r²SCAN run on Ta3CrAl2C2 [P3m1, no. 156], point defect v_Cr (q = 0), 32-atom simulation cell finished: mean outward shift of the defect site's first shell of neighbours = 0.019 Å, largest shift of a host atom = 0.079 Å
HSEsol+SOC run on Na3Sr3Sb2Bi [P-62m] finished: calculated smallest direct gap = 0.848 eV
BLYP+D3 run on Sr2TlSbO6 [R-3, no. 148], point defect H_i (q = 0), vs. pure elements, 30 atoms/cell (remark: doubtful: it includes the strain energy of another functional's geometry) finished: defect formation energy = -0.40 eV
GGA-PBEsol run on Sr2CaZn9 [C2/m, no. 12] (remark: doubtful: it relaxed to a cell whose proportions differ from the given one's by over 8%) finished: volume = 19.1 Å³ per atom